Crystal  System  Method  Remark  Result
amorphous GaZnO_x (Ga/Zn = 2/1)  O atom (of a hydroxyl; neighbours Ga at 1.93 Å (which has 4 O), Ga at 1.95 Å (4 O); H at 0.973 Å; 0.97 Å from the defect) at an O vacancy with two H 3.4 and 5.8 Å away (charge +2; as one H on metal and a hydroxyl; the missing O was bonded to 2 Ga and 1 Zn; the metals nearest to the vacant site are Ga at 1.7 Å, Ga at 2.0 Å, Zn at 2.2 Å, Ga at 3.3 Å and Zn at 3.4 Å)  DFT (r2SCAN)  such values missed their lab check; a learned potential made the glass; includes a lasting rearrangement of the glass  ¹⁷O quadrupolar coupling constant C_Q 7.15 MHz; EFG tensor asymmetry 0.77
amorphous InZnO_x (In/Zn = 5/1)  O atom (bonded to 4 In; 3.18 Å from the defect) at an O vacancy holding one H (charge +1; as H on metal; the missing O was bonded to 1 In and 2 Zn; nearest metals Zn at 1.8 Å, Zn at 1.9 Å, In at 2.0 Å, In at 3.2 Å and In at 3.7 Å)  HSE06 on r²SCAN geometries  such values missed their lab check; a learned potential made the glass  ¹⁷O quadrupolar coupling constant C_Q -2.22 MHz